First-principles data

Compound, Symmetry, System, Method, Remark, Result
RaLiH3, "Pm-3m, No. 221", -, DFT-HSE06, -, calculated direct gap E_g^dir 4.18 eV
AgRbCs2Te2, "Cmcm, No. 63", -, DFT-r2SCAN, -, cell volume per atom 45.5 Å3/atom
BiI2Cl, "Imm2, No. 44", -, "r2SCAN, averaged at 300 K", -, direction-averaged hole mass 1.40 mₑ
SrLuS2, R-3m, -, DFT-PBEsol, -, smallest principal value of the phonon-limited resistivity tensor at 300 K 16.76 μΩ·cm; ratio of the resistivity along the least conductive direction to that along the most conductive 1.23; phonon-limited electrical resistivity at 77 K from the Ziman formula 2.86 μΩ·cm; phonon-limited TCR at 300 K 0.36 % per K; τ_Drude(300 K) 11.6 fs; plasma frequency (PBEsol) 4.85 eV
ZnMgS2, "I-42d, No. 122", -, DFT-r2SCAN, -, mass density 3.03 g/cm^3; E_compound − E_competing phases 26 meV/atom; cohesive energy 3.58 eV/atom
Zr5PdBi3, P63/mcm, -, "a learned potential, at 300 K with vibrations, on a structure that the potential relaxed and DFT didn't", -, volume at 300 K from a machine-learned potential including vibrational effects 21.87 Å3/atom
AlTiO3, Pnma, species: O2, r2SCAN+U, -, negative of the reaction energy for O2 uptake 8.32 eV per molecule; gravimetric O2 uptake in the first step 3.3 %
PdSrSi3, "I4mm, No. 107", -, anisotropic Eliashberg theory in r2SCAN, -, anisotropic Eliashberg T_c (r2SCAN) 3.0 K
CuBS2, I-42d, -, vdW-DF-cx, -, cell volume per atom 14.0 Å3/atom
Nb3KS6, "P2_1/m, No. 11", "wavelength: 555, thickness: 200", "PBEsol, for the best-conducting or the mean polarisation", above a zero of ε1 at 0.76 eV that is too damped to count, lowest plasmon excitation energy (polarization-averaged or polarized along the best-conducting direction) 17.86 eV
CuTb2KS4, "Cmcm, No. 63", -, DFT-HSE06, 4f levels left out, calculated direct gap E_g^dir 2.04 eV
NbBiRa2O6, "I4/m, No. 87", start: r²SCAN, G0W0@r2SCAN, -, smallest direct energy gap from single-shot GW with r²SCAN orbitals and eigenvalues 3.65 eV; r2SCAN-based G0W0 direct–fundamental gap difference 0.00 eV